Q: What does DFT-r2SCAN give for V2WRu [Fm-3m, No. 225]?
A: The unscreened plasma energy of free electrons is 3.59 eV, the lowest plasmon is 11.64 eV, the sunlight absorbed by an opaque piece is 32 %, the daylight through a 10 nm film is 11 % and the mean interband ε2 from 800 to 2500 nm is 96.

Task: estimate the DFT-r2SCAN result for Nb3Te2 [P21/m, No. 11].
Answer: unscreened plasma energy of free electrons 2.63 eV, least unscreened plasma energy over polarisations 1.99 eV, lowest plasmon 19.56 eV, sunlight absorbed by an opaque piece 48 %, daylight through a 10 nm film 23 % and width of hyperbolic range 0.00 eV

Task: estimate the DFT-r2SCAN result for Sr3Pd2Ga4 [C2/m, No. 12].
Answer: unscreened plasma energy of free electrons 4.08 eV, least unscreened plasma energy over polarisations 2.84 eV, lowest plasmon 11.20 eV, plasmonic quality −ε1/ε2 at 633 nm 1.1, sunlight absorbed by an opaque piece 36 % and daylight through a 10 nm film 45 %

Task: estimate the DFT-r2SCAN result for TiNi3Zn2 [P4/mmm, No. 123].
Answer: unscreened plasma energy of free electrons 4.57 eV, least unscreened plasma energy over polarisations 4.34 eV, lowest plasmon 13.20 eV, plasmonic quality −ε1/ε2 at 633 nm 0.32, sunlight absorbed by an opaque piece 39 % and daylight through a 10 nm film 28 %